First-principles data

crystal; symmetry; system; functional; remark; result
AlN; P6₃mc, hexagonal; periodically ordered alloy containing 1 Mg_Al per 8 Al lattice sites, wurtzite-type, uncharged Al₇MgN₈ cell in space group P3m1, [0001] tensile loading with all other stresses relaxed to zero; r2SCAN; -; "Cauchy stress at 14.2% tensile strain 37.9 GPa; Cauchy stress at 14.7% tensile strain 38.2 GPa; Cauchy stress at 15% tensile strain 38.4 GPa; Cauchy stress at 15.3% tensile strain 37.8 GPa"
C; Fd3̄m, cubic; under uniaxial strain perpendicular to (111), in-plane lattice parameters fixed; RPBE; -; "Cauchy stress at 13.5% tensile strain 78.0 GPa; Cauchy stress at 14.2% tensile strain 76.8 GPa; Cauchy stress at 15% tensile strain 68.8 GPa"
GaN; P6₃mc, hexagonal; periodically ordered alloy containing 1 In_Ga per 6 Ga lattice sites, wurtzite-type, uncharged Ga₅InN₆ cell in space group P31m, [0001] tensile loading with all other stresses relaxed to zero; RPBE; -; "Cauchy stress at 1% tensile strain 2.78 GPa; Cauchy stress at 2.5% tensile strain 6.88 GPa; Cauchy stress at 5% tensile strain 13.2 GPa; Cauchy stress at 7.5% tensile strain 18.6 GPa; Cauchy stress at 10% tensile strain 22.5 GPa; Cauchy stress at 11.6% tensile strain 23.4 GPa"
Ge; Fd3̄m, cubic; under uniaxial tension along [210], all other stress components relaxed; PBEsol; -; "Cauchy stress at 15% tensile strain 11.1 GPa; Cauchy stress at 17.5% tensile strain 11.5 GPa; Cauchy stress at 20% tensile strain 11.5 GPa; Cauchy stress at 22.5% tensile strain 10.7 GPa"
Si₃N₄; P6₃/m, hexagonal; structure type β-Si₃N₄, tensile axis ∥ [21̄1̄0], other σij = 0; r2SCAN; -; "Cauchy stress at 23.8% tensile strain 19.7 GPa; Cauchy stress at 25% tensile strain 14.0 GPa"
Cu; Fm3̄m, cubic; stretched along [100] with all other stress components relaxed to a constant 2 GPa hydrostatic tension, stress and strain in excess of their hydrostatic values; r2SCAN; past the first instability in r2SCAN; "Cauchy stress at 37.5% tensile strain 25.8 GPa; Cauchy stress at 40% tensile strain 25.6 GPa; Cauchy stress at 42.5% tensile strain 25.1 GPa"
HfO₂; P2₁/c, monoclinic; tensile loading ∥ [101̄], lateral and shear stresses relaxed, baddeleyite structure, a < b < c, monoclinic angle β = 100°; r2SCAN; -; "Cauchy stress at 10.4% tensile strain 17.4 GPa; Cauchy stress at 11.2% tensile strain 17.1 GPa; Cauchy stress at 12.5% tensile strain 12.7 GPa"
BaTiO₃; P4mm, tetragonal; tetragonal perovskite structure, in tension along [001], other stresses relaxed; RPBE; in r2SCAN the structure is unstable, or nearly so, even before it's strained; "Cauchy stress at 40% tensile strain 12.0 GPa; Cauchy stress at 42.5% tensile strain 11.7 GPa; Cauchy stress at 45% tensile strain 11.2 GPa"
BAs; F4̄3m, cubic; under uniaxial tension along [110], all other stress components relaxed; RPBE; -; Cauchy stress at 30% tensile strain 28.5 GPa
RuAl; Pm3̄m, cubic; stretched along [111] with all other stress components relaxed to a constant 2 GPa hydrostatic tension, stress and strain in excess of their hydrostatic values; RPBE; past the first instability in r2SCAN; Cauchy stress at 30% tensile strain 19.4 GPa
TaN; Fm3̄m, cubic; under uniaxial tension along [111], all other stress components relaxed; RPBE; in r2SCAN the structure is unstable, or nearly so, even before it's strained; "Cauchy stress at 1% tensile strain 1.28 GPa; Cauchy stress at 2.5% tensile strain 3.23 GPa; Cauchy stress at 5% tensile strain 6.77 GPa; Cauchy stress at 7.5% tensile strain 10.0 GPa; Cauchy stress at 10% tensile strain 12.3 GPa; Cauchy stress at 12.5% tensile strain 14.3 GPa"
CoSi₂; Fm3̄m, cubic; CaF2-type, under uniaxial tensile stress along [221]; RPBE; -; "Cauchy stress at 1% tensile strain 2.01 GPa; Cauchy stress at 2.5% tensile strain 4.95 GPa; Cauchy stress at 5% tensile strain 9.14 GPa; Cauchy stress at 6.2% tensile strain 10.4 GPa; Cauchy stress at 6.9% tensile strain 10.8 GPa; Cauchy stress at 7.5% tensile strain 10.9 GPa"
Ta; Im-3m; in uniaxial strain normal to (111), lateral lattice held; r2SCAN; -; "Cauchy stress at 1.2% tensile strain 3.52 GPa; Cauchy stress at 3% tensile strain 8.52 GPa; Cauchy stress at 6% tensile strain 15.6 GPa; Cauchy stress at 9% tensile strain 20.8 GPa; Cauchy stress at 12% tensile strain 24.1 GPa; Cauchy stress at 15% tensile strain 26.1 GPa"
GaAs; F4̄3m, cubic; under uniaxial strain perpendicular to (100), in-plane lattice parameters fixed; r2SCAN; -; "Cauchy stress at 36% tensile strain 20.3 GPa; Cauchy stress at 39% tensile strain 20.0 GPa; Cauchy stress at 42% tensile strain 19.5 GPa"
SiC; F4̄3m, cubic; under uniaxial tension along [111], all other stress components relaxed; r2SCAN; -; "Cauchy stress at 15% tensile strain 48.3 GPa; Cauchy stress at 17.5% tensile strain 46.6 GPa"
Rh; Fm3̄m, cubic; under uniaxial tension along [100], all other stress components relaxed; RPBE; past the first instability in r2SCAN; "Cauchy stress at 27.5% tensile strain 32.0 GPa; Cauchy stress at 30% tensile strain 32.2 GPa; Cauchy stress at 32.5% tensile strain 32.1 GPa; Cauchy stress at 35% tensile strain 31.7 GPa; Cauchy stress at 37.5% tensile strain 31.0 GPa"
NiAl; Pm-3m; in tension along [110], other stresses relaxed; r2SCAN; -; "Cauchy stress at 1% tensile strain 2.25 GPa; Cauchy stress at 2.5% tensile strain 5.63 GPa; Cauchy stress at 5% tensile strain 10.9 GPa; Cauchy stress at 7.5% tensile strain 15.7 GPa"
PtAl₂; Fm3̄m, cubic; CaF2-type, under uniaxial tensile stress along [110]; r2SCAN; -; "Cauchy stress at 15% tensile strain 21.8 GPa; Cauchy stress at 17.5% tensile strain 23.9 GPa"
WSi₂; I4/mmm, tetragonal; C11b phase, tensile loading in the [100] direction with the other stresses relaxed, hydrostatic pressure fixed at 8 GPa, stress and strain measured from the hydrostatically loaded state; RPBE; -; "Cauchy stress at 1% tensile strain 4.01 GPa; Cauchy stress at 2.5% tensile strain 9.58 GPa; Cauchy stress at 5% tensile strain 17.9 GPa; Cauchy stress at 7.5% tensile strain 25.0 GPa; Cauchy stress at 10% tensile strain 31.0 GPa; Cauchy stress at 12.5% tensile strain 35.9 GPa"
Al; Fm-3m; in tension along [210], other stresses relaxed; r2SCAN; -; "Cauchy stress at 1% tensile strain 1.04 GPa; Cauchy stress at 2.5% tensile strain 2.47 GPa; Cauchy stress at 5% tensile strain 4.53 GPa; Cauchy stress at 7.5% tensile strain 5.96 GPa; Cauchy stress at 10% tensile strain 6.72 GPa; Cauchy stress at 12.5% tensile strain 6.97 GPa"
Si; Fd3̄m, cubic; periodically ordered alloy containing 1 Se_Si per 16 Si lattice sites, charge-neutral Si₁₅Se cell with F4̄3m symmetry, under [111] uniaxial tensile stress, remaining stresses zero; r2SCAN; the structure may change to another form before the highest stress; "Cauchy stress at 15% tensile strain 16.0 GPa; Cauchy stress at 17.5% tensile strain 16.6 GPa; Cauchy stress at 18.8% tensile strain 16.4 GPa; Cauchy stress at 20% tensile strain 15.5 GPa"
W; Im-3m; under a constant hydrostatic pressure of 8 GPa, in tension along [111], other stresses relaxed, stress and strain counted from the hydrostatic state; r2SCAN; -; "Cauchy stress at 1% tensile strain 4.22 GPa; Cauchy stress at 2.5% tensile strain 9.76 GPa; Cauchy stress at 5% tensile strain 17.3 GPa; Cauchy stress at 7.5% tensile strain 23.8 GPa; Cauchy stress at 10% tensile strain 28.4 GPa; Cauchy stress at 12.5% tensile strain 32.9 GPa"
TiSi₂; Fddd, orthorhombic; C54-type structure, setting with b < a < c, [001] tensile loading, remaining stresses relaxed to zero; RPBE; past the first instability in r2SCAN; "Cauchy stress at 10% tensile strain 22.7 GPa; Cauchy stress at 12.5% tensile strain 24.6 GPa; Cauchy stress at 15% tensile strain 26.1 GPa; Cauchy stress at 17.5% tensile strain 27.3 GPa; Cauchy stress at 20% tensile strain 28.0 GPa; Cauchy stress at 22.5% tensile strain 28.0 GPa"
TiN; Fm-3m; under a constant hydrostatic pressure of 4 GPa, in tension along [111], other stresses relaxed, stress and strain counted from the hydrostatic state; r2SCAN; past the first instability in r2SCAN; "Cauchy stress at 32.5% tensile strain 108.9 GPa; Cauchy stress at 35% tensile strain 112.4 GPa; Cauchy stress at 37.5% tensile strain 115.2 GPa; Cauchy stress at 40% tensile strain 117.1 GPa; Cauchy stress at 42.5% tensile strain 117.9 GPa; Cauchy stress at 45% tensile strain 117.1 GPa"
MoP; P6̄m2, hexagonal; WC-type, uniaxial tension along [21̄1̄0], other stress components relaxed; RPBE; -; "Cauchy stress at 1% tensile strain 2.60 GPa; Cauchy stress at 2.5% tensile strain 6.17 GPa; Cauchy stress at 5% tensile strain 11.3 GPa; Cauchy stress at 7.5% tensile strain 15.5 GPa; Cauchy stress at 10% tensile strain 18.7 GPa; Cauchy stress at 12.5% tensile strain 20.6 GPa"
Nb; Im3̄m, cubic; under uniaxial tension along [110], all other stress components relaxed; PBEsol; -; "Cauchy stress at 1% tensile strain 0.62 GPa; Cauchy stress at 1.75% tensile strain 0.94 GPa; Cauchy stress at 2.5% tensile strain 1.12 GPa; Cauchy stress at 5% tensile strain 3.41 GPa; Cauchy stress at 7.5% tensile strain 6.43 GPa; Cauchy stress at 10% tensile strain 9.89 GPa"
In; I4/mmm, tetragonal; body-centred tetragonal structure, in tension along [001], other stresses relaxed; r2SCAN; in r2SCAN the structure is unstable, or nearly so, even before it's strained; "Cauchy stress at 45% tensile strain 4.53 GPa; Cauchy stress at 47.5% tensile strain 4.48 GPa; Cauchy stress at 50% tensile strain 4.42 GPa"
Ru; P6₃/mmc, hexagonal; stretched along [21̄1̄0] with all other stress components relaxed to a constant 8 GPa hydrostatic pressure, stress and strain in excess of their hydrostatic values; RPBE; -; "Cauchy stress at 13.8% tensile strain 29.8 GPa; Cauchy stress at 15% tensile strain 28.1 GPa"
InP; F-43m; ordered alloy with C on 1 of 8 P sites, neutral In8P7C cell of symmetry F-43m, in tension along [111], other stresses relaxed; PBEsol; -; "Cauchy stress at 1% tensile strain 0.93 GPa; Cauchy stress at 2.5% tensile strain 2.34 GPa; Cauchy stress at 5% tensile strain 4.70 GPa; Cauchy stress at 7.5% tensile strain 7.05 GPa; Cauchy stress at 10% tensile strain 9.27 GPa; Cauchy stress at 12.5% tensile strain 11.1 GPa"
InAs; F4̄3m, cubic; under uniaxial tension along [111], all other stress components relaxed; r2SCAN; -; "Cauchy stress at 15% tensile strain 10.3 GPa; Cauchy stress at 16.4% tensile strain 10.4 GPa; Cauchy stress at 17.5% tensile strain 10.4 GPa; Cauchy stress at 18.8% tensile strain 10.1 GPa; Cauchy stress at 20% tensile strain 9.56 GPa"
NiSi; Pnma, orthorhombic; MnP-type phase, cell edges b < a < c, stretched along [001] with zero transverse and shear stresses; r2SCAN; not well converged with the k-mesh, so an early peak may not be real; "Cauchy stress at 14% tensile strain 14.9 GPa; Cauchy stress at 15% tensile strain 14.9 GPa; Cauchy stress at 15.3% tensile strain 14.6 GPa; Cauchy stress at 15.6% tensile strain 14.6 GPa; Cauchy stress at 16.2% tensile strain 13.4 GPa; Cauchy stress at 17.5% tensile strain 0.27 GPa"